First-principles data

Compound	Symmetry	Case	Functional	Remark	Result
alpha-quartz SiO2	P3221	P on Si's site next to P on Si's site, net spin 0 μB at charge +2 and 1 μB at charge +1	HSE06	one charge is never the lowest (negative U); the pair isn't bound at some charges; such values missed their lab check	ΔE_rel at q = +2, initial geometry q = +1 3.80 eV
monoclinic HfO2	P21/c	Si on Hf's site next to a vacancy of O, on the O site with 3 Hf neighbours at a mean 2.08 Å, net spin 0 μB at charge +2 and 1 μB at charge +1	HSE06	one charge is never the lowest (negative U); such values missed their lab check	ΔE_rel at q = +2, initial geometry q = +1 1.44 eV; HR factor, q = +2, starting at the q = +1 geometry 59; ħω_eff, charge state q = +2, along the +2/+1 configuration coordinate 21 meV; ΔE_rel at q = +1, initial geometry q = +2 1.28 eV; HR factor, q = +1, starting at the q = +2 geometry 51; ħω_eff, charge state q = +1, along the +2/+1 configuration coordinate 21 meV
ordered Hf0.5Zr0.5O2	Pc	interstitial H atom adjacent to a W-for-Hf substitution, net spin moment: 0 μB for charge +3, 1 μB for charge +2	r²SCAN	the pair isn't bound at some charges; such values missed their lab check	ΔE_rel at q = +3, initial geometry q = +2 0.88 eV; HR factor, q = +3, starting at the q = +2 geometry 19; ħω_eff, charge state q = +3, along the +3/+2 configuration coordinate 39 meV; ΔE_rel at q = +2, initial geometry q = +3 0.88 eV; HR factor, q = +2, starting at the q = +3 geometry 19; ħω_eff, charge state q = +2, along the +3/+2 configuration coordinate 38 meV
wurtzite OZn	-	Bi-for-Zn substitution, net spin moment: 1 μB for charge +2, 0 μB for charge +1	HSE06	such values missed their lab check	ΔE_rel at q = +2, initial geometry q = +1 0.67 eV; HR factor, q = +2, starting at the q = +1 geometry 15; ħω_eff, charge state q = +2, along the +2/+1 configuration coordinate 39 meV; ΔE_rel at q = +1, initial geometry q = +2 0.72 eV; HR factor, q = +1, starting at the q = +2 geometry 16; ħω_eff, charge state q = +1, along the +2/+1 configuration coordinate 40 meV
beta-N4Si3	P6_3/m	interstitial O atom adjacent to an O-for-N substitution, 3-coordinate N site, mean N–Si bond length 1.74 Å, spin-only moments 1 μB (charge -2) and 0 μB (charge -3)	HISS	one charge is never the lowest (negative U); such values missed their lab check	ΔE_rel at q = -2, initial geometry q = -3 2.06 eV; ΔE_rel at q = -3, initial geometry q = -2 1.97 eV
zinc-blende InP	-	Tc-for-In substitution, net spin moment: 2 μB for charge +2, 1 μB for charge +1	HISS	such values missed their lab check	ΔE_rel at q = +2, initial geometry q = +1 0.12 eV; HR factor, q = +2, starting at the q = +1 geometry 5.9; ħω_eff, charge state q = +2, along the +2/+1 configuration coordinate 18 meV; ΔE_rel at q = +1, initial geometry q = +2 0.13 eV; HR factor, q = +1, starting at the q = +2 geometry 5.9; ħω_eff, charge state q = +1, along the +2/+1 configuration coordinate 19 meV
wurtzite GaN	P6_3mc	Fe-for-Ga substitution adjacent to a B-for-Ga substitution, net spin moment: 4 μB for charge +1, 5 μB for charge 0	HSE06	may be a broken-symmetry spin state; from an extrapolated curve; such values missed their lab check	ΔE_rel at q = +1, initial geometry q = 0 0.83 eV; HR factor, q = +1, starting at the q = 0 geometry 22
zinc-blende AsGa	F-43m	As vacancy adjacent to a B-for-Ga substitution, net spin moment: 0 μB for charge +1, 1 μB for charge 0, metastable defect configuration for charge 0	HISS	such values missed their lab check	ΔE_rel at q = +1, initial geometry q = 0 0.22 eV; HR factor, q = +1, starting at the q = 0 geometry 8.4; ħω_eff, charge state q = +1, along the +1/0 configuration coordinate 26 meV; ΔE_rel at q = 0, initial geometry q = +1 0.16 eV; HR factor, q = 0, starting at the q = +1 geometry 6.7; ħω_eff, charge state q = 0, along the +1/0 configuration coordinate 23 meV
zinc-blende Si0.5Ge0.5	-	Fe-for-Si substitution, ordered compound, not a random alloy, M_tot(q = 0) = 4 μB, M_tot(q = -1) = 5 μB	r²SCAN	the spin is unsure; depends on the cell's size; from an extrapolated curve; such values missed their lab check	ΔE_rel at q = 0, initial geometry q = -1 0.02 eV; HR factor, q = 0, starting at the q = -1 geometry 1.3
monoclinic indium gallium zinc oxide (InGaZnO4)	P2/m	O interstitial adjacent to a Hf-for-In substitution, cations ordered, In site, first shell of 6 O with mean distance 2.19 Å, m_tot = 0 μB at q = +1 and 1 μB at q = 0, metastable (not lowest-energy) state at q = +1	HSE06	a lower electronic state was found; one charge is never the lowest (negative U); from an extrapolated curve; such values missed their lab check	ΔE_rel at q = 0, initial geometry q = +1 3.28 eV; HR factor, q = 0, starting at the q = +1 geometry 93
beta-Ga2O3	-	P-for-O substitution, on O bonded to 3 Ga at 1.91 Å on average, magnetization 0 μB per cell at charge +1 and 1 μB per cell at charge 0, not the lowest-energy form at charge +1	r²SCAN	a lower electronic state was found; one charge is never the lowest (negative U); from an extrapolated curve; such values missed their lab check	ΔE_rel at q = 0, initial geometry q = +1 2.22 eV
monoclinic ZrO2	P21/c	Cl on O's site, on the O site with 3 Zr neighbours at a mean 2.09 Å, net spin 0 μB at charge +1 and 1 μB at charge 0	DD-r2SCAN	from an extrapolated curve; such values missed their lab check	ΔE_rel at q = 0, initial geometry q = +1 0.67 eV; HR factor, q = 0, starting at the q = +1 geometry 14
alpha-Al2O3	R-3c	Ga on Al's site next to interstitial H, net spin 0 μB at charge +1 and 1 μB at charge 0, in a metastable form at charge +1	HISS	one charge is never the lowest (negative U); from an extrapolated curve; such values missed their lab check	ΔE_rel at q = 0, initial geometry q = +1 4.33 eV
diamond cubic Si	-	interstitial O atom adjacent to a substitutional N dopant, net spin moment: 1 μB for charge 0, 0 μB for charge -1	DD-r2SCAN	such values missed their lab check	ΔE_rel at q = 0, initial geometry q = -1 0.27 eV; HR factor, q = 0, starting at the q = -1 geometry 12; ħω_eff, charge state q = 0, along the 0/-1 configuration coordinate 23 meV; ΔE_rel at q = -1, initial geometry q = 0 0.18 eV; HR factor, q = -1, starting at the q = 0 geometry 8.6; ħω_eff, charge state q = -1, along the 0/-1 configuration coordinate 21 meV
Ga7AlAs8	F-43m	Ir on Al's site, an ordered alloy	DD-RSH-CAM	a lower state may be missing; unreliable, as a larger cell changes the relaxation energy greatly	relaxation energy E_rel (hole capture, initial charge -1) 0.13 eV; average phonon energy for hole capture in charge state -1 25 meV
cubic aluminum antimonide (AlSb)	F-43m	Mo-for-Al substitution	r2SCAN+rVV10 with HSE06 band edges	unreliable, as a larger cell changes the relaxation energy greatly	reorganisation energy λ for electron capture by a centre of charge +1 0.18 eV
4H-CSi	-	interstitial F atom adjacent to a Mg-for-Si substitution, at the k site of Si, total magnetic moment 1 μ_B for q = 0 and 0 μ_B for q = -1	r²SCAN	such values missed their lab check	ΔE_rel at q = 0, initial geometry q = -1 0.32 eV; ΔE_rel at q = -1, initial geometry q = 0 0.42 eV